Simulation summary

1. clean (100) face of TiN versus amorphous Si3N4 carrying 4.3 NH2 and 4.3 NH groups per square nanometer, initial uptake of RuO4 after the inhibitor N,N-dimethylaniline (100 Pa; a layer with a one-molecule gap in each cell wherever it stays), 10 Pa precursor partial pressure: transition-state theory on rev-vdW-DF2//r²SCAN+rVV10 (no better than guessing on published processes) (remark: this method missed its lab check on sticking probabilities; first steps on ideal surfaces, not a film's selectivity; one patch of a glass that a learned potential made; the limits are for a further step that takes 1 s or no time; the slab has a lower form; this approach missed its lab check on selectivity) lower-bound estimate of the decadic logarithm of the uptake-rate ratio of TiN(100) to Si3N4 at 350 °C 7.8, upper limit of the base-10 logarithm of the uptake rate on TiN(100) relative to Si3N4 at 350 °C 10.1